crystal & space group & functional & remark & top zone-centre optical mode [cm-1] \\
\hline
Ga$_2$In$_3$AsSb$_4$ & R3m & PET-OMAD-S (machine-learned potential) & without LO-TO splitting & 235 \\
Cr$_4$Ta$_3$ & I4/mmm & DFT (r2SCAN) & without LO-TO splitting & 348 \\
Cd$_2$NaCsSb$_2$ & P$\bar{3}$m1 & PET-MAD-S 1.6 (machine-learned potential) & without LO-TO splitting & 174 \\
SnY$_2$ZnN$_4$ & I$\bar{4}$2m & DFT (PBEsol) & without LO-TO splitting & 603 \\